Simulation summary

r2SCAN predicts that PbOs$_{2}$O$_{4}$N$_{2}$ in No. 12 has a formation energy per atom of -0.57 eV per atom.